Computed values

compound; system; functional; remark; result
a free-standing (112) film of 8 cation layers cut from tetragonal (P42/nmc) Hf0.5Zr0.5O2; indexed on a 3.6 × 3.6 × 5.2 Å cell, Hf and Zr in alternate planes, with 1 × (O replaced by 2 Cl) on each face per 37 Å² cell; r2SCAN+rVV10; "not checked against measurements; it may have no barrier to the lower form; only metastable"; "mean cation Bader charge in cation layer 7 (counted from the face with the higher vacuum level) 2.66 e; mean cation Bader charge in cation layer 8 (counted from the face with the higher vacuum level) 2.61 e"
substrate-free ZrO2 film with a thickness of 8 cation layers, cut parallel to the (011) plane of the polar Pca21 crystal; polar axis ∥ c, 1 O removed and 1 NH put in instead at each surface of a 38 Å² cell; r2SCAN+rVV10; "not checked against measurements; it may have no barrier to the lower form; only metastable"; "mean cation Bader charge in cation layer 7 (counted from the polarization's positive face) 2.63 e; mean cation Bader charge in cation layer 8 (counted from the polarization's positive face) 2.58 e"